Simulation summary

PBEsol on rescaled r2SCAN geometries predicts that TaN (Fm-3m) (remark: not checked against measurements) has a bulk ballistic G/A along [111] (T = 300 K) of 1.71 ×10¹⁵ S/m².
r2SCAN predicts that Ta2N (P-3m1) (remark: not checked against measurements) has a bulk ballistic G/A along [10-10] (T = 300 K) of 0.706 ×10¹⁵ S/m².